Simulation summary

At the HSE level, RbCuAg2Se2 (C2/m) shows a density of 4.522 g/cm³, a mean distance to the nearest neighbour of 2.588 Å, a lattice constant a of 9.742 Å, a lattice constant b of 5.967 Å, a lattice constant c of 6.608 Å and a β of the conventional cell of 92.07 °.

At the HSE06+BSE level, CS14 (R-3m) (at 1 GPa) shows a binding energy of the lowest direct exciton of 1.298 eV and an energy of the lowest bright exciton of 3.051 eV.

At the MS2 level, MgAu2CoC (P4/mmm) (on the lattice of MgRh2CoC) shows a density of states within about 0.2 eV of the Fermi level of 0.384 states/eV per atom, a spin polarisation near the Fermi level of -58.87 % and a largest spin moment on one atom of 1.254 μB.

At the GGA-PBEsol level, Ta5CN4 (R-3m) (at 3 GPa) shows a volume of 10.5 Å³ per atom.

At the GGA-PBEsol level, Hf3ZrO8 (P-4m2) (-3% biaxial strain in the (110) plane, other dimensions held) (remark: without LO-TO splitting) shows a highest zone-center phonon of 720 cm⁻¹.

According to PBEsol+DMFT, SrMnIrAs2 (F222) (+1.6% uniaxial strain along [001]) has a calculated band gap of 0.00 eV.

At the r²SCAN+rVV10 level, MgLa2MnO6 (R-3) shows a volume of 11.5 Å³ per atom.

According to HSE06+D3, C6H12N2O8 (P-1) has a calculated band gap of 5.40 eV.